{"formula": "β-Si3N4(0001) with 6.0 NH2 and 6.0 NH per nm²", "case": "Cl atom (in Cl4W; bonded to W; one of 4 alike) of the adsorbed product of the step N-H* + WCl5 → N-WCl4* + HCl, coverage 0.67 per nm²", "xc": "PBEsol ΔSCF on r2SCAN+rVV10 geometries", "remark": "its lab check passed, but had no case like this; the product may have lower forms", "core-level Cl 2p3/2 binding energy (from the vacuum level of the adsorbate-free surface, calibrated to one measured line) [eV]": 202.07}